Computed values

We ran HSE06 on CsK2Cr3Te6 (space group No. 12) (remark: doubtful: it includes the strain energy of another functional's geometry) and found that its E_mix (ref. CsCrTe2 and KCrTe2, both R-3m) is 9.126 meV atom⁻¹.